Calculated properties

HSE06 gives tetragonal RbMgBi (space group P4/nmm, no. 129) an a-axis length of 4.977 Å, a lattice parameter c of 8.738 Å, a ρ_calc of 4.891 g/cm3, an average nearest-neighbor distance ⟨d_NN⟩ of 3.260 Å, a distance from rubidium to the closest atom in its first coordination shell of 3.770 Å and a distance from Rb to its farthest first-shell neighbor of 4.015 Å.